Calculated properties

Ca2SiO4 (dicalcium silicate) (C2/c), (001) surface plane, 11.9 Å film by HISS (remark: doubtful: it includes the strain energy of another functional's geometry) -> specific surface energy 0.76 J/m2
ordered InAs0.5Sb0.5(101) (P4/nmm), 8.5 Å film by DFT (r2SCAN) -> specific surface energy 0.38 J/m2
CaCuSn(100) (P4/nmm), 6.7 Å film by PET-OMat-S (machine-learned potential) -> specific surface energy 0.75 J/m2
MoN (P63/mmc), Na substituting for Mo (site 1 of 2), 2.78% Na by DFT (PBEsol) -> near-Fermi-level density of states (DOS, window half-width ≈ 0.4 eV) 0.407 states/eV per atom
Cd3SnS4 (P4/mmm), neutral S vacancy (next to 5 Cd and 1 Sn), 32-atom cell by hybrid DFT (HSE06) -> near-Fermi-level density of states (DOS, window half-width ≈ 0.4 eV) 0.099 states/eV per atom
ScZn2BiO6 (R3), Au substituting for Zn (site 2 of 2), 1 in 8 by DD-PBE0 -> total magnetization of the cell 1 Bohr magnetons, highest spin moment of any atom 0.480 Bohr magnetons
CoPt5 (P4/mmm) by SevenNet-0 (machine-learned potential) -> E_form 0.01 eV/atom
ScTaAu8 (P4/m) by DFT (PBEsol) -> E_form -0.33 eV/atom
Pd2Ag5 (C2/m), Cu_Ag (site 1 of 3), 1 in 20 by hybrid DFT (HSE06) -> near-Fermi-level density of states (DOS, window half-width ≈ 0.4 eV) 0.219 states/eV per atom
Bi3GaO6 (P21/c) by DFT (PBEsol) -> E_form -1.35 eV/atom
WRh (P4/mmm) by WC -> near-Fermi-level density of states (DOS, window half-width ≈ 0.2 eV) 0.498 states/eV per atom, average band velocity magnitude at E_F 7.166 10⁵ m/s
HfZrNb2S8 (C2/m), P substituting for S (site 1 of 4), 1 in 16 by HSE06+D3(BJ) (remark: doubtful: it includes the strain energy of another functional's geometry) -> substitution energy E_sub 1.63 eV
Ca3Pt2Rh2Ge4 (Immm), neutral Rh_Ge (3-fold site), 33-atom cell, from the pure elements by PET-MAD-S 1.6 (machine-learned potential) -> formation energy E_f 0.98 eV
Ag4Zn5, slab model of the (100) surface, about 8 Å thick ({110} on the underlying cubic axes), with Cu for the outermost Ag by optPBE-vdW -> near-Fermi-level density of states (DOS, window half-width ≈ 0.2 eV) 0.304 states/eV per atom
Ca6AuSb2(10-10) (P-62m), 7.1 Å film by HISS (remark: doubtful: it includes the strain energy of another functional's geometry) -> specific surface energy 0.58 J/m2
AlIn3N3As (Pm) by DFT (LDA) -> near-Fermi-level density of states (DOS, window half-width ≈ 0.4 eV) 0.094 states/eV per atom